Crystal, Case, Functional, Remark, Result
InP (F-43m) with Mg on 3.7% of the In sites (7.3×10²⁰ cm⁻³), "periodic array of neutral dopants, at the undoped r2SCAN+rVV10 lattice, no spin-orbit coupling", r²SCAN, not checked against measurements, penetration of the Fermi level into the valence band of the impurity-free host with as many holes in a uniform negative background 0.195 eV
InAs (F-43m) with Si on 6.25% of the As sites (1.1×10²¹ cm⁻³), "periodic array of neutral dopants, at the undoped r2SCAN+rVV10 lattice, no spin-orbit coupling", LAK on r2SCAN geometries, not checked against measurements, valence band maximum minus Fermi energy for the pristine crystal with an equal number of holes in the rigid-band picture 0.273 eV; density of states at EF with the host bands unperturbed and EF shifted to give the same hole concentration 6.5e+21 per eV per cm³
"SiGe:In (F-43m, N_In = 8.7×10²⁰ cm⁻³, 3.7% of Ge sites)", "chemically ordered alloy, periodic neutral impurities, r2SCAN lattice of the undoped host, spin-orbit coupling neglected", r²SCAN, not checked against measurements; the Fermi level is uncertain, distance of EF below the VB edge 0.327 eV; EC − EF 0.939 eV
InAs (F-43m) with Cd on 6.25% of the In sites (1.1×10²¹ cm⁻³), "periodic array of neutral dopants, at the undoped r2SCAN+rVV10 lattice, no spin-orbit coupling", LAK on r2SCAN geometries, not checked against measurements, penetration of the Fermi level into the valence band of the impurity-free host with as many holes in a uniform negative background 0.271 eV